First-principles data

reaction of H3O⁺(aq) with the low-k SiOCH model cluster Si(CH3)(OH)2-OSi(OH)3 that hydrolyzes the Si–O bond, 3 further explicit waters, etchant at 1 mol/L, associative path by ωB97M-V/SMD//B3LYP-D4 (remark: this method missed its lab check; probably too high, as the hydronium must stay beside the bond) -> E_el(reactant complex) − E_el(separated reactants) -56.1 kJ/mol, electronic energy change from the isolated reactants to the first TS (silicon–oxygen bond formation and hydrogen transfer) 22.3 kJ/mol, E_el(adduct intermediate) − E_el(separated reactants) 17.8 kJ/mol, E_elec(TS2, Si–O breaking and H transfer) − E_elec(separated reactants) 23.6 kJ/mol, product complex (PC) electronic energy relative to infinitely separated reactants -31.3 kJ/mol
aqueous Si-Br bond hydrolysis in the halogen-etched Si model cluster Si(SiH3)3-Br, 3 further explicit waters, in pure water, associative path by ωB97M-V/SMD//B3LYP-D4 (remark: this method missed its lab check) -> E_el(reactant complex) − E_el(separated reactants) -28.5 kJ/mol, E_el(adduct intermediate) − E_el(separated reactants) -44.8 kJ/mol, E_elec(TS2, Si–Br breaking and H transfer) − E_elec(separated reactants) -34.1 kJ/mol, product complex (PC) electronic energy relative to infinitely separated reactants -47.9 kJ/mol
the aqueous cleavage of the Hf-O bond of Hf(OH)3-OAl(OH)2(H2O) (a cluster model of doped or mixed HfO2) by acid hydrolysis with H3O⁺, 3 further explicit waters, etchant at 1 mol/L, hydrolysis by ωB97M-V/SMD//B3LYP-D4 (remark: this method missed its lab check; includes the metal's uptake of water; the metal may hold too few waters; forms with a further bridge, which can be much lower, were left out) -> E_el(reactant complex) − E_el(separated reactants) -168.4 kJ/mol, classical barrier height for Hf–O bond rupture relative to separated reactants -133.4 kJ/mol, product complex (PC) electronic energy relative to infinitely separated reactants -152.4 kJ/mol
Si-C bond breaking by F⁻ in the water-solvated SiF3-CH3 cluster model of a low-dielectric-constant organosilicate, 2 further explicit waters, etchant at 1 mol/L, associative path by ωB97M-V/SMD//B3LYP-D4 (remark: this method missed its lab check) -> E_el(reactant complex) − E_el(separated reactants) -13.8 kJ/mol, E_el(adduct intermediate) − E_el(separated reactants) -77.2 kJ/mol, electronic energy of the second transition state relative to the separated reactants (Si-O forms, Si-C breaks and H transfer) 55.1 kJ/mol, product complex (PC) electronic energy relative to infinitely separated reactants -172.6 kJ/mol
aqueous cleavage of the Ge-Si bond of GeH-Si at a corner of a ten-atom cage cut from silicon and capped with H, as on a (111) face, with Si elsewhere (a cluster model of SiGe) by water, 3 further explicit waters, in pure water, direct path with no adduct by ωB97M-V/SMD//B3LYP-D4 (remark: this method missed its lab check) -> E_el(reactant complex) − E_el(separated reactants) -24.0 kJ/mol, electronic energy of the first transition state relative to the separated reactants (Ge-O forms and Ge-Si breaks) 151.4 kJ/mol, electronic energy of intermediate IM (target bond cleaved, entering group bonded to the central atom) measured from the separated-reactant limit 144.6 kJ/mol, ΔE_elec of the H-transfer transition state TS2 vs. separated reactants 138.8 kJ/mol, product complex (PC) electronic energy relative to infinitely separated reactants 4.9 kJ/mol
the aqueous cleavage of the Si-O bond of Si(OH)2-O in the ring Si(OH)2O(Si(OH)2O)3 (a cluster model of SiO2) by H3PO4, 3 further explicit waters, etchant at 1 mol/L, associative path by ωB97M-V/SMD//B3LYP-D4 (remark: this method missed its lab check) -> E_el(reactant complex) − E_el(separated reactants) -83.3 kJ/mol, electronic energy of the Si–O bond-forming first transition state with respect to the separated reactants -38.2 kJ/mol, E_el(adduct intermediate) − E_el(separated reactants) -42.8 kJ/mol, E_elec(TS2, Si–O breaking and H transfer) − E_elec(separated reactants) -21.6 kJ/mol, product complex (PC) electronic energy relative to infinitely separated reactants -69.5 kJ/mol
breaking of the Si-Ge bond in a cluster model of SiGe, Si(GeH3)F2-GeH3, on reaction with F⁻ in the aqueous phase, 3 further explicit waters, etchant at 1 mol/L, associative path by ωB97M-V/SMD//B3LYP-D4 (remark: this method missed its lab check) -> E_el(reactant complex) − E_el(separated reactants) -33.6 kJ/mol, electronic energy of the first intermediate (adduct) relative to the separated reactants -77.8 kJ/mol, TS2 electronic energy (Si-Ge bond breaks, vs. free reactants) -31.7 kJ/mol, ΔE_el(separated reactants → IM2, bond broken and new group on the central atom) -37.0 kJ/mol, electronic energy of the third intermediate relative to the separated reactants (with the bond broken and a new group on the center) -46.9 kJ/mol, electronic energy of the fourth transition state relative to the separated reactants (2 H transfers) -41.1 kJ/mol
the aqueous cleavage of the In-O bond of In(OH)2(H2O)-OIn(OH)2(H2O) (a cluster model of In2O3) by HF2⁻ with NH4⁺, 3 further explicit waters, etchant at 1 mol/L, its parts already together, a path on which the metal first binds the new group by ωB97M-V/SMD//B3LYP-D4 (remark: this method missed its lab check; includes the metal's uptake of water; the metal may hold too few waters; forms with a further bridge, which can be much lower, were left out) -> E_el(reactant complex) − E_el(separated reactants) -142.5 kJ/mol, electronic energy of the In–F bond-forming first transition state with respect to the separated reactants -142.8 kJ/mol, electronic energy ΔE of the intact-bond intermediate with a new non-aqua ligand on the metal, measured from the isolated reactants -162.8 kJ/mol, product complex (PC) electronic energy relative to infinitely separated reactants -114.6 kJ/mol
aqueous-phase silicon–oxygen bond cleavage by F⁻ in hydrogen silsesquioxane modeled as the SiH(OSiH3)2–OSiH3 cluster, 3 further explicit waters, etchant at 1 mol/L, associative path by ωB97M-V/SMD//B3LYP-D4 (remark: this method missed its lab check) -> E_el(reactant complex) − E_el(separated reactants) -29.4 kJ/mol, electronic energy of the Si–F bond-forming first transition state with respect to the separated reactants -44.2 kJ/mol, E_el(adduct intermediate) − E_el(separated reactants) -53.9 kJ/mol, TS2 electronic energy (Si-O bond breaks, vs. free reactants) -12.1 kJ/mol, product complex (PC) electronic energy relative to infinitely separated reactants -46.3 kJ/mol
Si–Si scission by aqueous NH4⁺/HF2⁻ in Si(SiH3)2(OH)-SiH3 (Si cluster model), 3 further explicit waters, etchant at 1 mol/L, its parts already together, associative path by ωB97M-V/SMD//B3LYP-D4 (remark: this method missed its lab check) -> E_el(reactant complex) − E_el(separated reactants) -33.1 kJ/mol, electronic energy of the Si–F bond-forming first transition state with respect to the separated reactants 1.7 kJ/mol, E_el(adduct intermediate) − E_el(separated reactants) -19.2 kJ/mol, electronic energy of the second transition state relative to the separated reactants (Si-Si breaks and H transfer) 37.1 kJ/mol, product complex (PC) electronic energy relative to infinitely separated reactants -123.9 kJ/mol
Ge–H bond oxidation by peracetic acid (PAA) in water for the Ge(SiH3)2(OH)-H cluster model of SiGe, 3 further explicit waters, etchant at 1 mol/L, one-step oxidation by ωB97M-V/SMD//B3LYP-D4 (remark: this method missed its lab check) -> E_el(reactant complex) − E_el(separated reactants) -38.7 kJ/mol, product complex (PC) electronic energy relative to infinitely separated reactants -425.8 kJ/mol
the aqueous oxidation of the Si-Si bond of SiH(SiH3)2-SiH3 (a cluster model of silicon) by Cl2, 3 further explicit waters, etchant at 1 mol/L, one-step oxidation by ωB97M-V/SMD//B3LYP-D4 (remark: this method missed its lab check) -> E_el(reactant complex) − E_el(separated reactants) -25.7 kJ/mol, electronic energy of the transition state relative to the separated reactants (Si-Cl forms, Si-O forms, Si-Si breaks, Cl-Cl breaks and H transfer) 45.2 kJ/mol, product complex (PC) electronic energy relative to infinitely separated reactants -423.9 kJ/mol
Si–O bond cleavage in SiF3-OSi(OH)3 (SiO2 cluster model) by HF with HCl in aqueous solution, 3 further explicit waters, etchant at 1 mol/L, its parts already together, associative path by ωB97M-V/SMD//B3LYP-D4 (remark: this method missed its lab check) -> E_el(reactant complex) − E_el(separated reactants) -54.7 kJ/mol, electronic energy change from the isolated reactants to the first TS (silicon–fluorine bond formation and hydrogen transfer) -48.3 kJ/mol, electronic energy of the first intermediate (adduct) relative to the separated reactants -82.0 kJ/mol, electronic energy of the second transition state relative to the separated reactants (Si-O forms and H transfer) -49.0 kJ/mol, ΔE_elec of INT2 (adduct) vs. separated reactants -61.9 kJ/mol, electronic energy change from the separated reactants to transition state 3 (hydrogen transfer) -63.5 kJ/mol
hydrolytic cleavage of the silicon–germanium bond of the SiGe model compound Si(GeH3)3-GeH3 by H2O in an aqueous medium, 3 further explicit waters, in pure water, direct path with no adduct by ωB97M-V/SMD//B3LYP-D4 (remark: this method missed its lab check) -> E_el(reactant complex) − E_el(separated reactants) -24.4 kJ/mol, electronic energy of intermediate IM (target bond cleaved, entering group bonded to the central atom) measured from the separated-reactant limit 73.9 kJ/mol, second-step (2 H transfers) transition-state electronic energy relative to the reactants at infinite separation 90.8 kJ/mol, product complex (PC) electronic energy relative to infinitely separated reactants -48.7 kJ/mol
aqueous-phase oxidation of Ga(OH)2(H2O)-SbH2 (a model cluster for GaSb) with Br2 at the Ga-Sb bond, 3 further explicit waters, etchant at 1 mol/L by ωB97M-V/SMD//B3LYP-D4 (remark: this method missed its lab check; includes the metal's uptake of water; the metal may hold too few waters) -> E_el(reactant complex) − E_el(separated reactants) -36.4 kJ/mol, product complex (PC) electronic energy relative to infinitely separated reactants -340.3 kJ/mol
Si–O bond cleavage in Si(OH)2F-OSiH3 (SiO2 cluster model) by HF with HCl in aqueous solution, 3 further explicit waters, etchant at 1 mol/L, its parts already together, associative path by ωB97M-V/SMD//B3LYP-D4 (remark: this method missed its lab check) -> E_el(reactant complex) − E_el(separated reactants) -51.1 kJ/mol, electronic energy change from the isolated reactants to the first TS (silicon–fluorine bond formation and hydrogen transfer) -28.2 kJ/mol, electronic energy of the first intermediate (adduct) relative to the separated reactants -54.5 kJ/mol, ΔE_elec of the H-transfer transition state TS2 vs. separated reactants -42.3 kJ/mol, ΔE_elec of INT2 (adduct) vs. separated reactants -48.1 kJ/mol, third-step (Si–O bond scission) transition-state electronic energy relative to the reactants at infinite separation -46.0 kJ/mol
aqueous GeHF2-SiH3 + HF2⁻ reaction (Ge–Si cleavage, SiGe cluster model), 3 further explicit waters, etchant at 1 mol/L, associative path by ωB97M-V/SMD//B3LYP-D4 (remark: this method missed its lab check) -> E_el(reactant complex) − E_el(separated reactants) -35.4 kJ/mol, electronic energy of the first intermediate (adduct) relative to the separated reactants -58.6 kJ/mol, electronic energy of the second transition state relative to the separated reactants (Ge-F forms and 2 H transfers) 1.2 kJ/mol, ΔE_elec of INT2 (adduct) vs. separated reactants -6.2 kJ/mol, relative electronic energy of TS3 (Ge–Si scission with H transfer, separated reactants = 0) 83.2 kJ/mol, product complex (PC) electronic energy relative to infinitely separated reactants -74.8 kJ/mol
Si–N bond cleavage by aqueous OH⁻ in the silicon nitride cluster model Si(OH)3-NHSi(OH)3, 3 further explicit waters, etchant at 1 mol/L, associative path by ωB97M-V/SMD//B3LYP-D4 (remark: this method missed its lab check) -> E_el(reactant complex) − E_el(separated reactants) -103.1 kJ/mol, electronic energy change from the isolated reactants to the first TS (silicon–oxygen bond formation and hydrogen transfer) -64.1 kJ/mol, electronic energy of the first intermediate (adduct) relative to the separated reactants -94.1 kJ/mol, ΔE_elec of the H-transfer transition state TS2 vs. separated reactants -50.6 kJ/mol, ΔE_elec of INT2 (adduct) vs. separated reactants -101.9 kJ/mol, third-step (Si–N bond scission) transition-state electronic energy relative to the reactants at infinite separation -95.8 kJ/mol
HF-mediated Ga–P bond scission in the GaP model cluster Ga(OH)2(H2O)-PH2 in water, 2 further explicit waters, etchant at 1 mol/L, a path on which the metal first binds the new group by ωB97M-V/SMD//B3LYP-D4 (remark: this method missed its lab check; includes the metal's uptake of water; the metal may hold too few waters) -> E_el(reactant complex) − E_el(separated reactants) -64.9 kJ/mol, electronic energy of the first transition state relative to the separated reactants (Ga-F forms, Ga-O breaks and 2 H transfers) -31.4 kJ/mol, electronic energy of INT1 (scissile bond intact, new group other than water bound to the metal) relative to the isolated reactants -89.1 kJ/mol, ΔE_elec of the H-transfer transition state TS2 vs. separated reactants -8.9 kJ/mol, electronic energy change from separated reactants to the second intermediate, in which the metal has gained a ligand other than water and the bond is still intact -67.3 kJ/mol, third-step (Ga–P bond scission) transition-state electronic energy relative to the reactants at infinite separation -68.7 kJ/mol
aqueous cleavage of the Si-O bond of Si(CH3)-O at a corner of the cage Si4O6, whose other corners bear H (a cluster model of a low-k organosilicate) by F⁻, 3 further explicit waters, etchant at 1 mol/L, associative path by ωB97M-V/SMD//B3LYP-D4 (remark: this method missed its lab check) -> E_el(reactant complex) − E_el(separated reactants) -27.3 kJ/mol, electronic energy of the Si–F bond-forming first transition state with respect to the separated reactants -21.9 kJ/mol, E_el(adduct intermediate) − E_el(separated reactants) -46.4 kJ/mol, TS2 electronic energy (Si-O bond breaks, vs. free reactants) -39.6 kJ/mol, product complex (PC) electronic energy relative to infinitely separated reactants -103.0 kJ/mol
HCl-mediated Sc–O bond scission in the Sc2O3 model cluster Sc(OH)F(H2O)-OSc(OH)2(H2O) in water, 3 further explicit waters, etchant at 1 mol/L, its parts already together, a path on which the metal first binds the new group by ωB97M-V/SMD//B3LYP-D4 (remark: this method missed its lab check; includes the metal's uptake of water; the metal may hold too few waters; forms with a further bridge, which can be much lower, were left out) -> E_el(reactant complex) − E_el(separated reactants) -210.3 kJ/mol, electronic energy of INT1 (scissile bond intact, new group other than water bound to the metal) relative to the isolated reactants -203.6 kJ/mol, second-step (2 H transfers) transition-state electronic energy relative to the reactants at infinite separation -144.9 kJ/mol, electronic energy change from separated reactants to the second intermediate, in which the metal has gained a ligand other than water and the bond is still intact -164.0 kJ/mol, third-step (Sc–O bond scission) transition-state electronic energy relative to the reactants at infinite separation -150.4 kJ/mol, product complex (PC) electronic energy relative to infinitely separated reactants -174.1 kJ/mol
aqueous In(OH)2(H2O)-NHIn(OH)2(H2O) + HF + H3O⁺ reaction (In–N cleavage, InN cluster model), 3 further explicit waters, etchant at 1 mol/L, its parts already together, a path on which the metal first binds the new group by ωB97M-V/SMD//B3LYP-D4 (remark: this method missed its lab check; includes the metal's uptake of water; the metal may hold too few waters; forms with a further bridge, which can be much lower, were left out) -> E_el(reactant complex) − E_el(separated reactants) -199.9 kJ/mol, electronic energy of the In–F bond-forming first transition state with respect to the separated reactants -178.9 kJ/mol, electronic energy ΔE of the intact-bond intermediate with a new non-aqua ligand on the metal, measured from the isolated reactants -221.9 kJ/mol, E_elec(TS2, In–N breaking and H transfer) − E_elec(separated reactants) -144.8 kJ/mol, product complex (PC) electronic energy relative to infinitely separated reactants -198.1 kJ/mol
aqueous InF2(H2O)-OIn(OH)2(H2O) + HF + H3O⁺ reaction (In–O cleavage, In2O3 cluster model), 3 further explicit waters, etchant at 1 mol/L, its parts already together, a path on which the metal first binds the new group by ωB97M-V/SMD//B3LYP-D4 (remark: this method missed its lab check; includes the metal's uptake of water; the metal may hold too few waters; forms with a further bridge, which can be much lower, were left out) -> E_el(reactant complex) − E_el(separated reactants) -234.4 kJ/mol, electronic energy of the In–F bond-forming first transition state with respect to the separated reactants -208.9 kJ/mol, electronic energy ΔE of the intact-bond intermediate with a new non-aqua ligand on the metal, measured from the isolated reactants -245.7 kJ/mol, TS2 electronic energy (In-O bond breaks, vs. free reactants) -194.5 kJ/mol, product complex (PC) electronic energy relative to infinitely separated reactants -188.7 kJ/mol
aqueous GaF2(H2O)-OGa(OH)2(H2O) + HF + H3O⁺ reaction (Ga–O cleavage, Ga2O3 cluster model), 3 further explicit waters, etchant at 1 mol/L, its parts already together, a path on which the metal first binds the new group by ωB97M-V/SMD//B3LYP-D4 (remark: this method missed its lab check; includes the metal's uptake of water; the metal may hold too few waters; forms with a further bridge, which can be much lower, were left out) -> E_el(reactant complex) − E_el(separated reactants) -118.6 kJ/mol, electronic energy change from the isolated reactants to the first TS (gallium–fluorine bond formation and hydrogen transfer) -90.4 kJ/mol, electronic energy ΔE of the intact-bond intermediate with a new non-aqua ligand on the metal, measured from the isolated reactants -160.8 kJ/mol, TS2 electronic energy (Ga-O bond breaks, vs. free reactants) -113.5 kJ/mol, product complex (PC) electronic energy relative to infinitely separated reactants -130.2 kJ/mol